Simulation summary

We ran r2SCAN+D3(BJ) on Ta2W2Se6TeS (Cm, monoclinic) (remark: doubtful: the cell and its end members may not have kept one structure) and found that its mixing energy relative to TaWSe3Te and TaWSe3S in the Pm structure is 0.134 meV atom⁻¹.